[r2SCAN meta-GGA] amorphous InGaZnO₄, In atom (bonded to 5 O; 3.75 Å from the defect) at an O vacancy (charge 0; the missing O was bonded to 2 In and 1 Ga; nearest metals Ga at 1.7 Å, In at 1.9 Å, In at 2.7 Å, In at 3.5 Å and In at 3.6 Å) (remark: such values missed their lab check, which had only other elements; a learned potential made the glass): nuclear quadrupole interaction constant C_Q(¹¹⁵In) = -171 MHz, quadrupolar asymmetry parameter η_Q = 0.35